Ag2Sc, (100) film, thickness ~7 Å, Au replacing the outermost Ag atoms by DFT-PBEsol → density of electronic states g(E) within roughly 0.2 eV on either side of the Fermi level 0.762 states/eV per atom
lanthanum monoselenide, (110) film, thickness ~8 Å, Lu replacing the outermost La atoms by DFT-PBEsol → density of electronic states g(E) within roughly 0.2 eV on either side of the Fermi level 0.648 states/eV per atom
Ga2GeTe4 [R3m, rhombohedral], sheet, 2L by vdW-DF-C09 → density of electronic states g(E) within roughly 0.2 eV on either side of the Fermi level 0.272 states/eV per atom
TiGeSi [Fdd2], (110) surface, 4.2 Å film by DFT-r2SCAN → density of electronic states g(E) within roughly 0.2 eV on either side of the Fermi level 0.644 states/eV per atom
Mo2As2O [R-3m], (0001) surface, 6.3 Å film by DFT-r2SCAN → density of electronic states g(E) within roughly 0.2 eV on either side of the Fermi level 0.962 states/eV per atom
AgLi2Sn (110) surface [Fm-3m, cubic], 8.9-Å-thick slab by DFT (LDA) (remark: doubtful) → density of electronic states g(E) within roughly 0.2 eV on either side of the Fermi level 0.352 states/eV per atom
AuCu [Pmmn], (100) surface, 8.4 Å film by DFT-PBEsol → density of electronic states g(E) within roughly 0.2 eV on either side of the Fermi level 0.334 states/eV per atom
MoP [P-6m2] by AM05 → density of electronic states g(E) within roughly 0.2 eV on either side of the Fermi level 0.386 states/eV per atom, mean Fermi velocity ⟨vF⟩ 6.277 10⁵ m/s